Computed values

[PET-OMAD-S (machine-learned potential)] monoclinic ordered Ge0.75Si1.25C in Pm, No. 6, biaxially strained by +0.8% in the (100) plane: total energy per atom referenced to zero strain = 1.065 meV per atom, half-trace of the in-plane stress tensor (compression negative) = 1.587 GPa
[DFT-LDA] 21R-SiC: a-axis length = 3.067 angstrom, lattice parameter c = 52.66 angstrom, density ρ = 3.259 g/cc, average nearest-neighbor distance = 1.878 angstrom, minimum first-shell distance around Si = 1.877 angstrom, longest Si bond length in the first coordination shell = 1.886 angstrom [expt.: a = 3.073, c = 52.78 Å (21R, 300 K); SiC (phase not stated): density 3.21 g/cm³ (pore-free)]
[DFT (PBE)] tetragonal intermetallic FePtCo6 in P4/mmm, No. 123 (remark: doubtful: it includes the strain energy of another functional's geometry): E_f = 0.0 eV/atom
[MACE-MPA-0 (machine-learned potential)] NbTi3O8 in Pmm2, +2.4% biaxial strain in the (010) plane: total energy per atom referenced to zero strain = 9.004 meV per atom, half-trace of the in-plane stress tensor (compression negative) = 3.228 GPa
[PBE+D3(BJ)] trigonal ordered WS1.5Se0.5 in P-3m1, No. 164, biaxially strained by +2.4% in the (0001) plane: V/N = 19 Å^3/atom
[DFT (r2SCAN)] TlSe-type In0.5Ga0.5Se in I4/mcm, No. 140: E_f = -0.6 eV/atom
[DFT (PBEsol)] orthorhombic calcium iodide CaI2 in Pnnm, No. 58: density ρ = 4.090 g/cc, average nearest-neighbor distance = 3.088 angstrom, a-axis length = 7.009 angstrom, unit-cell edge length b = 7.484 angstrom, lattice parameter c = 4.550 angstrom, mean distance between the iodine site and the 3 closest atoms = 3.101 angstrom [expt.: CaI2 (P-3m1): density 3.956 g/cm³]
[DFT-LDA] trigonal intermetallic CoAg2Al in P3m1, No. 156, at a pressure of 10 GPa: V/N = 13 Å^3/atom